Benchmark for MnP-type PdSi (Pnma)

Thermal expansion at 300 K. Measurements give 16 10⁻⁶/K. Calculations give 10 10⁻⁶/K with r2SCAN, 10.69 10⁻⁶/K with PET-OMAD-S (machine-learned potential), 8.828 10⁻⁶/K with PBEsol and 10.2 10⁻⁶/K with r2SCAN, quasi-harmonic to first order.

Formation energy. Experiment gives -57.7 kJ/mol, or -0.299 eV/atom (formation enthalpy, 298 K), -54 kJ/mol, or -0.28 eV/atom (formation enthalpy) and -57.8 kJ/mol, or -0.3 eV/atom (formation enthalpy). Calculations give -0.525 eV/atom with PET-OMat-S (machine-learned potential), -0.59 eV/atom with WC, -0.519 eV/atom with r2SCAN+rVV10+SOC, -0.424 eV/atom with optB88-vdW, -0.625 eV/atom with PET-OMAD-S (machine-learned potential), -0.62 eV/atom with LDA, -0.563 eV/atom with rMS-RPBEl, -0.648 eV/atom with HSE06, -0.626 eV/atom with PBEsol, -0.533 eV/atom with PBE, -0.527 eV/atom with rev-vdW-DF2, -0.51 eV/atom with r2SCAN, -0.491 eV/atom with RPA@r2SCAN and -0.542 eV/atom with SevenNet-l3i5 (machine-learned potential).

Resistivity at 300 K. In the lab it is 20 μΩ cm. Calculations give 15 μΩ cm with r2SCAN.